DFT results

At the DFT (r2SCAN) level, substitutional Cl on the Se site (Cl(Se)) (site 2 of 3) in Pb3SnSSe3 (Pmm2) (1 of 12 replaced) shows a mean distance from the doped site to its 6 nearest neighbours of 3.163 Å.

At the DFT (r2SCAN) level, substitutional Pb on the Ti site (Pb(Ti)) (site 3 of 3) in Hf2Ti5N7 (R-3m) (with 20% lead) shows a mean distance from the doped site to its 6 nearest neighbours of 2.973 Å and a change in volume per atom of 14.94 %.

At the DFT (r2SCAN) level, substitutional As on the Mo site (As(Mo)) (site 1 of 2) in MoN (P63/mmc) (1 of 16 replaced) (remark: doubtful: the result may have an error that comes from the set-up or the analysis) shows a mean distance from the doped site to its 6 nearest neighbours of 2.364 Å.

At the hybrid DFT (HSE06) level, B substituting for Zn in pyrite-type ZnO2 (1 in 8) shows a mean distance from the doped site to its 6 nearest neighbours of 1.840 Å and a change in volume per atom of -0.878 %.

At the DFT (r2SCAN) level, Be substituting for Ga in rock-salt GaN (Fm-3m) (1 in 27) (remark: doubtful: the result may have an error that comes from the set-up or the analysis) shows a mean distance from the doped site to its 6 nearest neighbours of 2.137 Å.

According to DFT (r2SCAN), Re substituting for Ca in rock-salt CaO (Fm-3m) (1 in 16) (remark: doubtful: the cell's symmetry or starting geometry may have kept it from a lower structure) has a mean distance from the doped site to its 6 nearest neighbours of 2.288 Å.

According to DFT (r2SCAN), substitutional O on the S site (O(S)) (site 2 of 2) in Y4AlS3 (Cmmm) (1 of 12 replaced) (remark: doubtful: the result may have an error that comes from the set-up or the analysis) has a mean distance from the doped site to its 6 nearest neighbours of 2.723 Å.

At the DFT (PBEsol) level, substitutional Pb on the Ti site (Pb(Ti)) (site 2 of 4) in Ti4Cr3N7 (I4mm) (with 12.5% lead) (remark: not the ground state) shows a mean distance from the doped site to its 6 nearest neighbours of 2.707 Å and a change in volume per atom of 15.18 %.

According to DFT (r2SCAN), F substituting for B in Mg2Ir5B2As (P4/mbm) (1 in 12) (remark: doubtful: a label or description may not fit the structure that was computed) has a mean distance from the doped site to its 6 nearest neighbours of 2.410 Å.

At the r²SCAN+D3(BJ) level, substitutional Mo on the Ta site (Mo(Ta)) in 1T-TaS2 (1 of 9 replaced) (remark: doubtful: a reported test of magnetic order or of stability may not show what is said of it) shows a mean distance from the doped site to its 6 nearest neighbours of 2.497 Å.

According to DFT (r2SCAN), Se substituting for In in CdIn2O4 (I41/amd) (1 in 8) (remark: doubtful) has a mean distance from the doped site to its 6 nearest neighbours of 2.163 Å.

According to hybrid DFT (HSE06), substitutional Sb on the Zn site (Sb(Zn)) in BaZnSe2 (P42/m) (1 of 8 replaced) has a mean distance from the doped site to its 6 nearest neighbours of 2.960 Å and a change in volume per atom of 0.615 %.

According to DFT (PBEsol), substitutional Mn on the In site (Mn(In)) in InSnBr3 (R3c) (1 of 6 replaced) has a mean distance from the doped site to its 6 nearest neighbours of 2.675 Å and a change in volume per atom of -4.020 %.

According to DFT (r2SCAN), substitutional Sn on the Pd site (Sn(Pd)) in pyrite-type PdN2 (1 of 16 replaced) (remark: doubtful) has a mean distance from the doped site to its 6 nearest neighbours of 2.251 Å and a change in volume per atom of -0.779 %.

At the DFT (r2SCAN) level, W substituting for In (site 1 of 2) in bixbyite In2O3 (Ia-3) (1 in 16) (remark: doubtful: the k-mesh, or the interpolation on it, may be too coarse) shows a mean distance from the doped site to its 6 nearest neighbours of 2.050 Å.

According to DFT (r2SCAN), Cd substituting for Fe in LiLa2FeO6 (R-3) (1 in 4) (remark: not the ground state; doubtful) has a mean distance from the doped site to its 6 nearest neighbours of 2.056 Å.